Simulation summary

crystal & case & functional & remark & result \\
\hline
W-for-Sc substitution at the Al$_{3}$Sc(111)‖bilayer-graphene coincidence interface & one solute atom per 0.87 nm², matched at 3:16 surface cells, rotated by 30°, graphene strained by 1.8% and 1.8% & rev-vdW-DF2 & the same calculation in r2SCAN missed its lab check; an idealized interface, with no sites tried inside the graphene & Rice-Wang strengthening energy per solute atom (positive = strengthening, negative = embrittling), solute remaining on the Al$_{3}$Sc surface 0.01 eV \\
H-terminated Ge(110) & reaction Si2Cl6(g) + H* → SiCl3* + SiHCl3(g) (exchange with a surface group; the two bonds swap partners) at a surface Ge atom, 1.36 nm² cell & RPBE//r²SCAN+rVV10 & not checked against measurements & adsorption energy before reaction, E(adsorbed) − E(separated) 0.21 eV; ΔE$_{rxn}$ from the separated reactants to the separated products 0.06 eV; E$_{rxn}$ with the gaseous product still adsorbed, relative to the separated reactants 0.28 eV; ΔE$_{des}$ of the gaseous product -0.22 eV \\
reaction in which the OH⁻ anion, accompanied by the N(CH$_{3}$)$_{4}$⁺ cation, splits the Si–O bond of Si(CH$_{3}$)$_{2}$(OH)–OSi(OH)$_{3}$ (a cluster model of a low-permittivity organosilicate) in water & 3 further explicit waters, etchant at 1 mol/L, its parts already together, associative path & PBE0-D3(BJ)/SMD//B3LYP-D4 & this method missed its lab check; the change with temperature is unreliable & log10 of the per-bond transition state theory rate in s⁻¹ at 80 °C with 1 M preformed etchant complex -1.0 \\
baddeleyite (zirconia) & substitutional C on the O site ($\mathrm{C_{O}}$), on the O site with 3 Zr neighbours at a mean 2.09 Å, net spin 1 μB at charge +3 and 2 μB at charge +2 & HSE06 & it has rearranged away from the named sites; one charge is never the lowest (negative U); the spin is unsure & (+3/+2) charge transition level above the VBM 3.09 eV; (+3/+2) charge transition level below the CBM 2.20 eV \\